Compound & Space group & Theory & Result \\
\hline
TiV5 & #12 & DFT (r2SCAN) & mean Bader basin volume (Ti) 11.6 Å³; mean Bader basin volume (V) 15.0 Å³ \\
HfPdAl & P-62c & DFT (r2SCAN) & mean Bader basin volume (Hf) 14.4 Å³; mean Bader basin volume (Pd) 26.5 Å³; mean Bader basin volume (Al) 10.9 Å³ \\